Computed values

Formula, Symmetry, System, Method, Remark, Result
AlN (aluminum nitride), -, "(C_N–S_N) defect complex, charge 0, atom: S with 4 Al at 2.20 to 2.23 Å, part of the defect", PBEsol ΔSCF on r2SCAN geometries, "such values missed their lab check, which had only other elements", S 2p binding energy minus that of sulfur substituting for nitrogen in charge state +1 -0.60 eV
monoclinic HfO2, P21/c, "Al on Hf's site next to S on O's site, charge +3, on the O site with 3 Hf at 2.04 to 2.14 Å, atom: S with 2 O at 1.57 to 1.61 Å, 1 Al at 2.30 Å and 2 Hf at 2.68 to 3.32 Å, part of the defect", PBEsol ΔSCF on r2SCAN geometries, "such values missed their lab check, which had only other elements", S 2p binding energy minus that of sulfur substituting for oxygen in charge state 0 5.63 eV